Compound & Symmetry & System & Theory & Distance from the H atom to its nearest neighbour, Sc (charge +1) [Å] & Displacement of the H atom from the lattice site (charge +1) [Å] & Distance from the H atom to its nearest neighbour, Sc (charge 0) [Å] & Displacement of the H atom from the lattice site (charge 0) [Å] & Distance from the H atom to its nearest neighbour, Sc (charge -1) [Å] & Displacement of the H atom from the lattice site (charge -1) [Å] \\
\hline
cubic scandium oxide & Ia-3 & hydrogen incorporated on the oxygen sublattice (H$_\text{O}$) & r2SCAN & 2.17 & 0.03 & 2.08 & 0.03 & 2.00 & 0.29 \\